First-principles data

1. tetragonal Al5Ga3N8 (P-4, No. 81), ε_biax = -2.4% in the (100) plane: HSE06@PBE calculated band gap 4.46 eV